Crystal	Symmetry	Functional	Remark	Highest phonon wavenumber at q = 0 (without LO–TO splitting) [cm-1]
In₃As₂	R3̄m	PET-OMAD-S (machine-learned potential)	without LO-TO splitting	143
rhombohedral perovskite BiAlO₃	-	PET-OMAD-S (machine-learned potential)	without LO-TO splitting	713
bismuth disulfide	C2/c	GGA-PBEsol	without LO-TO splitting	435
fluorite-type PtSn₂	-	PET-OMAD-S (machine-learned potential)	without LO-TO splitting	142